First-principles data

rVV10 predicts that SnS2 [R-3m] has an atomic volume of 23.6 Å^3/atom. vdW-DF2 predicts that Hf2SSe5Sn [Cm, No. 8] has an atomic volume of 28.4 Å^3/atom.